First-principles data

## Sn4S3O3 (Cm)
r²SCAN+rVV10 results
mean distance from O to its 3 nearest neighbours: 2.139 Å
mean distance from S to its 3 nearest neighbours: 2.529 Å